HSE06 run on KBa2TlI6 [R3], substitutional Cs on the Ba site (site 1 of 2), 1 in 8 finished: energy of substitution = 3.34 eV
TM run on NpSeO5 [P2_1/m], atomically thin sheet, 1 layer finished: total magnetic moment per atom = 0.14 μB per atom
WC run on Ca2Rh3Zn [R-3m] finished: DOS near E_F (about ±0.4 eV) = 0.897 states/eV per atom
r2SCAN run on InAl4P3Sb2 [R3m], substitutional Sn on the In site, 1 in 4 finished: lattice parameter along the a axis = 4.136 Å, cell parameter along the c axis = 50.64 Å, average nearest-neighbor distance at the 4-coordinate dopant site = 2.651 Å, atomic volume change ΔΩ/Ω_0 = 0.271 %
MACE-MPA-0 (machine-learned potential) run on CaMg6Y2 [P6/mmm] finished: bulk modulus B = 33 GPa
r2SCAN run on Mo3Ni [Pm-3n], Pb substituting for Mo, 1 in 24 finished: lattice parameter along the a axis = 4.884 Å, average nearest-neighbor distance at the 14-coordinate dopant site = 2.898 Å, atomic volume change ΔΩ/Ω_0 = 1.694 %
PBEsol run on MgAuP [P3m1], neutral P vacancy (7-fold site), 24-atom cell (remark: doubtful) finished: DOS near E_F (about ±0.4 eV) = 0.212 states/eV per atom
PBEsol run on Co2PtTe4 [Fd-3m], neutral Pt vacancy, 28-atom cell finished: DOS near E_F (about ±0.4 eV) = 0.459 states/eV per atom
GAM run on Ta2S3 [P21/m] finished: DOS near E_F (about ±0.2 eV) = 0.475 states/eV per atom
PBEsol run on Mg3InLa2PtLi [Cm] (remark: doubtful: the cell and its end members may not have kept one structure) finished: formation energy referenced to the Amm2 phases of Mg4La2PtLi and In4La2PtLi = -11.96 meV per atom
PBEsol run on SrIr2Ge2 [I4/mmm], Ag substituting for Ir, 1 in 10 finished: DOS near E_F (about ±0.4 eV) = 0.390 states/eV per atom
r2SCAN run on Ag3TeSe4 [Pmn21], (010) surface, 14.5 Å film finished: mean NN distance = 2.584 Å, vertical distance between the film's topmost and bottommost nuclei = 11.50 Å, shortest interatomic contact = 2.538 Å
HSE06 run on KCNSe(010) surface [P2_1/c], 3.7 Å film finished: ionization potential (IP) = 5.85 eV
HISS run on In3PAs2 [P-3m1], (10-10) surface, 3.4 Å film (remark: doubtful: it includes the strain energy of another functional's geometry) finished: surface energy = 0.48 J/m2
PBEsol run on D022 titanium trialuminide, substitutional Sn on the Ti site, 1 in 9 finished: DOS near E_F (about ±0.4 eV) = 0.424 states/eV per atom
r2SCAN run on MoPd12Au3 [P4/mmm], substitutional Ni on the Au site (site 2 of 2), 1 in 6 (remark: doubtful) finished: total spin moment per cell = 2.888 Bohr magnetons
PBEsol run on AuAg4(110) surface [I4/mmm], 6.1 Å film finished: theoretical bandgap energy = 0.00 eV
r2SCAN run on SrNiSiN [P4/nmm] finished: E_f = -0.91 eV per atom
EAM (force field) run on Co5Pt6Ni [Immm], (001) surface, 5.6 Å film finished: surface energy = 2.54 J/m2
r2SCAN run on WMoC2(100) surface [Imm2], 7.2 Å film finished: theoretical bandgap energy = 0.00 eV; vs observed: bulk WMoC2 (hexagonal, P-6m2): band gap = 0 eV (a metal, no gap)
HSE06 run on Ta2SnO6(110) surface [C2/m], 10.6 Å film (remark: doubtful: the cells may differ in a second way, such as a distortion that only some of them made, so their differences needn't come from the stated change) finished: theoretical minimum direct energy gap = 3.824 eV
TM run on MgCd3Te4 [Cm], substitutional Ga on the Cd site (site 2 of 3), 1 in 12 (remark: doubtful: the moment doesn't fit the electron count, so bands are partly filled on this k-mesh) finished: theoretical largest energy gap near the Fermi level = 0.693 eV, theoretical E_LUMO − E_HOMO = 0.000 eV
r2SCAN run on Sc5Bi [Cmmm] finished: volume = 24.2 Å^3/atom
r2SCAN+SOC run on Hf2Pd9Bi [P4/mmm], neutral Pd vacancy (site 4 of 4), 24-atom cell finished: DOS near E_F (about ±0.4 eV) = 0.314 states/eV per atom